Simulation summary

Au$_{8}$CuGe$_{2}$ (010) (#12), 5.3 Å film by DFT-LDA => N(E) within ~0.2 eV of E$_{F}$ 0.252 states/eV per atom